DFT results

[r²SCAN with HSE06 band edges] Ti3Ca gate electrode on SiO2 (remark: a learned potential made the glass; doubtful): Schottky barrier Φ_p = 6.264 eV
[r²SCAN with hybrid band edges] interface between Si0.9Er0.1O1.67N0.19 and GaN (remark: a learned potential made the glass; 4f levels left out): valence band discontinuity (barrier for holes from GaN into Si0.9Er0.1O1.67N0.19) = 0.939 eV
[r²SCAN with hybrid band edges] interface between Si0.8La0.2O1.63N0.18 and GaN (remark: a learned potential made the glass): valence band discontinuity (barrier for holes from GaN into Si0.8La0.2O1.63N0.18) = 1.345 eV
[r²SCAN with HSE06 band edges] crystalline Zr3MoN4 gate electrode on HfSiO4 (remark: a learned potential made the glass; doubtful): Schottky barrier Φ_p = 4.752 eV
[r²SCAN with HSE06 band edges] largely disordered Sr3Nb gate electrode on HfSiO4, interfacial oxygen 7 nm⁻² (remark: a learned potential made the glass; doubtful): Schottky barrier Φ_p = 5.134 eV
[r²SCAN with HSE06 band edges] La3Pt gate electrode on ZrO2 (remark: a learned potential made the glass; doubtful): Schottky barrier Φ_p = 4.37 eV
[r²SCAN with HSE06 band edges] Ru gate electrode on HfSiO4 (remark: a learned potential made the glass; doubtful): Schottky barrier Φ_p = 4.15 eV
[r²SCAN with HSE06 band edges] largely disordered RuZr on amorphous HfSiO4 with 2 O/nm² between them (remark: a learned potential made the glass; doubtful): Schottky barrier Φ_p = 4.47 eV